With PBEsol, we obtain for BeZn2CdTe4 (P-42m) a minimum optical phonon frequency ω_min at the Γ point (imaginary modes negative) of 45.27 1/cm, a mean electronic dielectric constant ε_∞ of 8.619 and a zero-frequency electronic refractive index (directional average) of 2.936. With r2SCAN, we obtain for CoB2O4 (C2/c) (remark: not the ground state) a volume of 8 Å3/atom.